Calculations on Na4Sr2O(PO4)2 (I4/mmm) with HSE06 yield a calculated direct band gap of 5.43 eV.
With r²SCAN, we obtain for CCo2SnY2 (Immm, #71) a net magnetization of 0.0 μB per atom.
With r²SCAN+U, we obtain for FeMo3O6 (Pc, #7) (remark: the magnetic order is undecided) a net magnetization of 0.0 μB per atom.
With PBE, we obtain for Ga3Ir2Lu2Sc (P-6m2, #187) a cell volume per atom of 19 Å3/atom.